cubic CaSiO3 perovskite in Pm-3m, +1.5% biaxial strain in the (110) plane
functional: DFT (PBEsol)
theoretical VBM–CBM gap: 3.53 eV

anti-CdI2-type Ti2O in P-3m1, -1% uniaxial strain along [1-100]
functional: PBEsol+DMFT
theoretical VBM–CBM gap: 0.00 eV

Ag3BiS4 in I-42m
functional: DFT (r2SCAN)
lowest zone-centre optic mode frequency (negative when imaginary): 31.86 cm^-1
average lattice thermal conductivity at room temperature: 0.801 W m-1 K-1
in-plane (⊥ c) lattice thermal conductivity at room temperature: 0.811 W m-1 K-1
c-axis lattice thermal conductivity at room temperature: 0.780 W m-1 K-1
isotopically pure lattice thermal conductivity κ_pure at room temperature, averaged over x, y and z: 0.802 W m-1 K-1

VGaRu2 in P4/mmm
functional: hybrid DFT (HSE06)
DOS near EF (about ±0.2 eV): 0.192 states/eV per atom
Fermi velocity averaged over the Fermi surface: 4.211 10⁵ m/s
modulus of rigidity (Hill average): 140.0 GPa
Hill-averaged Young's modulus: 357.7 GPa
elastic stiffness coefficient c11: 425.6 GPa
elastic stiffness coefficient c12: 198.4 GPa